With PBEsol, we obtain for Ag2CaSnO4 (P2/m) an E_form of -1.37 eV per atom. Calculations on AlAuV4Ge2 (P-6m2, #187) with TPSS (remark: doubtful: it includes the strain energy of another functional's geometry) yield an E_form of -0.02 eV per atom. Calculations on RbInAsH (P63mc) with LDA (remark: doubtful: it includes the strain energy of another functional's geometry) yield an E_form of -0.36 eV per atom. Calculations on Al2CuRu3 (P3m1, #156) with MACE-MPA-0 (machine-learned potential) yield an E_form of -0.14 eV per atom. Calculations on Rb3AgNa2Li2Te4 (Fmm2) with PBEsol+D3(BJ) (remark: doubtful: it includes the strain energy of another functional's geometry) yield an E_form of -0.82 eV per atom. With OFR2, we obtain for Ni2RuW2Si4 (P3m1, #156) an E_form of -0.08 eV per atom. Calculations on SnFeLaSrO6 (Pc, #7) with vdW-DF-cx (remark: not the ground state; doubtful: it includes the strain energy of another functional's geometry) yield an E_form of -2.59 eV per atom. With r²SCAN+D3(BJ), we obtain for MoSSe (Cm) an E_form of -0.90 eV per atom. With MACE-MPA-0 (machine-learned potential), we obtain for ordered YIn0.75Ga0.25O3 (P-1, #2) an E_form of -2.70 eV per atom. Calculations on Fe2PbCl6 (P-31m, #162) with r2SCAN yield an E_form of -1.12 eV per atom. Calculations on Au2GeO3 (Imm2, #44) with r²SCAN+D3(BJ)-ATM (remark: doubtful: it includes the strain energy of another functional's geometry) yield an E_form of -0.57 eV per atom. Calculations on K2PdS2 (Cmc21) with r2SCAN yield an E_form of -1.07 eV per atom.